LDA predicts that hafnium(III) nitride (space group #186) (remark: doubtful: it includes the strain energy of another functional's geometry) has an energy relative to the P63/mmc structure of 518.1 meV/atom.

GGA-PBE gives boron nitride (space group #42) (remark: doubtful: it includes the strain energy of another functional's geometry) an energy relative to the P63/mmc structure of -0.36 meV/atom.

LDA gives α-disodium disulfide (remark: doubtful: it includes the strain energy of another functional's geometry) an energy relative to the P63/mmc structure of -0.09 meV/atom.

GGA-PBE gives BaH2 (space group P42/mnm) an energy relative to the P63/mmc structure of 131.1 meV/atom.